- AlInGa4N6 [Cmm2]: PBEsol (remark: doubtful: it includes the strain energy of another functional's geometry) ΔE_mix vs. Fmm2 AlGa2N3 and Fmm2 InGa2N3 -83.75 meV atom⁻¹